{"formula": "titanium-doped Hf0.75Zr0.25O2, monoclinic P21/c polymorph, 3.12% cation-site doping", "case": "stress-free, one quasi-random Hf23Zr8TiO64 cell", "xc": "PBEsol", "remark": "not checked against measurements", "short lattice constant of the pseudocubic cell [Å]": 5.097, "second-longest pseudocubic lattice parameter [Å]": 5.174, "longest pseudocubic lattice constant [Å]": 5.275}
{"formula": "Zn:ZrO2 in the antipolar Pbca phase, 3.12 cation% Zn, with compensating V_O on 1.56% of O sites", "case": "clamped to the polar phase's (001) plane at -2% biaxial strain, in its own lowest orientation, one quasi-random Zr31ZnO63 cell", "xc": "r2SCAN+rVV10", "remark": "not checked against measurements", "short lattice constant of the pseudocubic cell [Å]": 4.957, "second-longest pseudocubic lattice parameter [Å]": 5.158, "longest pseudocubic lattice constant [Å]": 5.262}
{"formula": "cerium-doped HfO2, monoclinic P21/c polymorph, 12.5% cation-site doping", "case": "clamped to the polar phase's (001) plane at -2% biaxial strain, in its own lowest orientation, one quasi-random Hf28Ce4O64 cell", "xc": "LDA", "remark": "not checked against measurements; the monoclinic phase is strongly distorted", "short lattice constant of the pseudocubic cell [Å]": 4.932, "second-longest pseudocubic lattice parameter [Å]": 5.114, "longest pseudocubic lattice constant [Å]": 5.388}
{"formula": "oxygen-deficient HfO2 in the antipolar Pbca phase, with 3.12% of oxygen sites empty and no charge compensation", "case": "clamped to the polar phase's (001) plane at +2% biaxial strain, in its own lowest orientation, Hf32O62 cell", "xc": "LDA", "remark": "not checked against measurements", "short lattice constant of the pseudocubic cell [Å]": 4.862, "second-longest pseudocubic lattice parameter [Å]": 5.073, "longest pseudocubic lattice constant [Å]": 5.286}
{"formula": "monoclinic (P21/c) HfO2 with Sr on 3.12% of the cation sites and Mo on 3.12% of the cation sites", "case": "stress-free, one quasi-random Hf30SrMoO64 cell", "xc": "r2SCAN+rVV10", "remark": "not checked against measurements", "short lattice constant of the pseudocubic cell [Å]": 5.101, "second-longest pseudocubic lattice parameter [Å]": 5.199, "longest pseudocubic lattice constant [Å]": 5.254}
{"formula": "(La, P)-codoped t-HfO2 (P42/nmc) with dopants on 6.25% and 6.25% of cation sites, respectively", "case": "stress-free, one quasi-random Hf28La2P2O64 cell", "xc": "PBEsol", "remark": "not checked against measurements; the tetragonal cell is distorted, and is tetragonal only on average", "short lattice constant of the pseudocubic cell [Å]": 5.084, "second-longest pseudocubic lattice parameter [Å]": 5.109, "longest pseudocubic lattice constant [Å]": 5.190}
{"formula": "tetragonal (P42/nmc) Hf0.5Zr0.5O2 with Y on 12.5% of the cation sites and W on 6.25% of the cation sites", "case": "stress-free, one quasi-random Hf13Zr13Y4W2O64 cell", "xc": "LDA", "remark": "not checked against measurements; the tetragonal cell is distorted, and is tetragonal only on average", "short lattice constant of the pseudocubic cell [Å]": 5.048, "second-longest pseudocubic lattice parameter [Å]": 5.074, "longest pseudocubic lattice constant [Å]": 5.142}
{"formula": "nonpolar orthorhombic Pbcn Hf0.5Zr0.5O2 co-doped with 3.12% Y on the cation sublattice and 1.56% F on the anion sublattice", "case": "stress-free, one quasi-random Zr16Hf15YO63F cell", "xc": "PBEsol", "remark": "not checked against measurements", "short lattice constant of the pseudocubic cell [Å]": 4.962, "second-longest pseudocubic lattice parameter [Å]": 5.206, "longest pseudocubic lattice constant [Å]": 5.690}
{"formula": "Al/V co-doped orthorhombic Pbcn HfO2 with 3.12% Al and 3.12% V on the cation sites", "case": "stress-free, one quasi-random Hf30AlVO64 cell", "xc": "r2SCAN+rVV10", "remark": "not checked against measurements", "short lattice constant of the pseudocubic cell [Å]": 4.879, "second-longest pseudocubic lattice parameter [Å]": 5.166, "longest pseudocubic lattice constant [Å]": 5.681}
{"formula": "antipolar o-HfO2 (Pbca) with 6.25% of cation sites occupied by Sc and 3.12% by W", "case": "stress-free, one quasi-random Hf29Sc2WO64 cell", "xc": "r2SCAN+rVV10", "remark": "not checked against measurements", "short lattice constant of the pseudocubic cell [Å]": 4.982, "second-longest pseudocubic lattice parameter [Å]": 5.042, "longest pseudocubic lattice constant [Å]": 5.212}
{"formula": "non-polar orthorhombic (Pbcn) HfO2 with S on 6.25% of the anion sites", "case": "stress-free, Hf32O60S4 cell", "xc": "PBEsol", "remark": "not checked against measurements", "short lattice constant of the pseudocubic cell [Å]": 5.005, "second-longest pseudocubic lattice parameter [Å]": 5.240, "longest pseudocubic lattice constant [Å]": 5.696}
{"formula": "non-polar orthorhombic (Pbcn) Hf0.5Zr0.5O2 with Sr on 6.25% of the cation sites and Ta on 12.5% of the cation sites", "case": "stress-free, one quasi-random Hf13Zr13Ta4Sr2O64 cell", "xc": "r2SCAN", "remark": "not checked against measurements", "short lattice constant of the pseudocubic cell [Å]": 4.963, "second-longest pseudocubic lattice parameter [Å]": 5.236, "longest pseudocubic lattice constant [Å]": 5.710}